Calculated properties

[rev-vdW-DF2] SiH3SiH2SiH2 on Si-terminated Mo3Si(110) with 8.9 preadsorbed Si atoms per nm², slab area 1.35 × 10⁻¹⁴ cm² per cell (remark: this method missed its lab check on clean surfaces; an adsorbate has partly split): change in adsorption energy relative to the clean surface (positive = weaker binding) = 1.02 eV
[rev-vdW-DF2] SiHCl3 adsorbed on a silicon-terminated NbSi2(10-12) slab precovered with 16.3 fluorine atoms per nm², slab area 1.53 × 10⁻¹⁴ cm² per cell (remark: this method missed its lab check on clean surfaces; the surface itself rearranges; an adsorbed state may be short-lived; the layer has a lower arrangement that the search missed; may include a further rebuilding of the surface): change in adsorption energy relative to the clean surface (positive = weaker binding) = 0.11 eV
[RPBE//rev-vdW-DF2] RhCl3 adsorbed on Si-terminated MnP-type RhSi(011) (axes b < a < c) precovered with 7.6 Cl per nm², 1.58 nm² cell (remark: the same calculation in rev-vdW-DF2 missed its lab check on clean surfaces; the layer rearranges into a higher form than its reference, and a lower one may exist; an adsorbed state may be short-lived; it may split as it lands): change in adsorption energy relative to the clean surface (positive = weaker binding) = 3.61 eV
[r2SCAN+rVV10//rev-vdW-DF2] CoCp(CO)2 adsorbed on Si-terminated CoSi2(111) precovered with 8.1 Cl per nm², slab area 1.49 × 10⁻¹⁴ cm² per cell (remark: the same calculation in rev-vdW-DF2 missed its lab check on clean surfaces; the surface itself rearranges; it binds differently on the clean surface): change in adsorption energy relative to the clean surface (positive = weaker binding) = 1.08 eV